{"compound": "substitutional Si on the C site near the SiO2/4H-SiC(11-20) interface", "system": "site coordinated to 4 Si in the 4H-SiC layer, at a distance of 0.5 Å from interface 1", "method": "HSE06", "remark": "one site in one model; involves a charge that breaks a bond of the interface's own", "net spin polarization N↑ − N↓ in charge state -1 [μ_B]": 1, "nearest-neighbour distance of the Si atom (Si–O), q = -1 [Å]": 1.682, "q_IAO(Si), charge state -1 [e]": 0.30, "maximum Hirshfeld spin moment on a single atom (Si), charge state -1 [μ_B]": 0.20}
{"compound": "an O vacancy with added H near the interface of amorphous HfO2 on amorphous SiO2", "system": "0.8 Å into the amorphous SiO2 from interface 1", "method": "HSE06", "remark": "one site in one model", "net spin polarization N↑ − N↓ in charge state 0 [μ_B]": 1, "nearest-neighbour distance of the H atom (H–Si), q = 0 [Å]": 1.485, "q_IAO(H), charge state 0 [e]": -0.23, "maximum Hirshfeld spin moment on a single atom (Si), charge state 0 [μ_B]": 0.58}
{"compound": "regular Si-Si bond decorated with 2 F near the Si(001)/Si4O5N2 interface", "system": "0.1 Å deep in a-Si4O5N2, measured from interface 2", "method": "HSE06", "remark": "one site in one model", "net spin polarization N↑ − N↓ in charge state +2 [μ_B]": 0.00}
{"compound": "interstitial C near the interface of Al2O3 on 4H-SiC(0001)", "system": "1.1 Å into the amorphous Al2O3 from interface 1, the Si face, (0001), of 4H-SiC against Al2O3, bonded to 1 Al + 2 O at charge +2, bonded to 3 Al + 1 O at charge -2", "method": "HSE06", "remark": "one site in one model; its depth differs with its charge", "net spin polarization N↑ − N↓ in charge state -1 [μ_B]": 1, "nearest-neighbour distance of the C atom (C–O), q = -1 [Å]": 1.407, "q_IAO(C), charge state -1 [e]": -0.54, "maximum Hirshfeld spin moment on a single atom (C), charge state -1 [μ_B]": 0.58}
{"compound": "Si vacancy with added H near the interface of pseudomorphic Si0.75Ge0.25 on Si(001)", "system": "3.4 angstroms inside the Si0.75Ge0.25 from interface 1", "method": "HSE06", "remark": "one site in one model", "net spin polarization N↑ − N↓ in charge state 0 [μ_B]": 1, "nearest-neighbour distance of the H atom (H–Si), q = 0 [Å]": 1.491, "q_IAO(H), charge state 0 [e]": -0.09, "maximum Hirshfeld spin moment on a single atom (Si), charge state 0 [μ_B]": 0.46}
{"compound": "V_O–Cl complex near the interface of Al2O3 with As-terminated In0.5Ga0.5As(001)", "system": "a-Al2O3, 1.0 Å from interface 1 = upper As-terminated In0.5Ga0.5As(001) surface in contact with Al2O3", "method": "HSE06", "remark": "one site in one model; the defect moves or rebonds away from this site", "net spin polarization N↑ − N↓ in charge state -1 [μ_B]": 0.00, "nearest-neighbour distance of the Cl atom (Cl–Al), q = -1 [Å]": 2.177, "q_IAO(Cl), charge state -1 [e]": -0.28}